Crystal, Space group, Method, Remark, Result
cubic Ni₄MnHo₃Sb₄, P-43m, r2SCAN, 4f moments left out, net spin moment 0.3 μ_B/atom
trigonal MgErRbBr₆, P312, HSE06, 4f levels left out, calculated electronic band gap 5.6 eV
hexagonal Zn₃Ag, P-6m2, r2SCAN, -, net spin moment 0.0 μ_B/atom
TiW2C3, P-3m1, r2SCAN, -, rigidity modulus 180 GPa; Young's modulus 459 GPa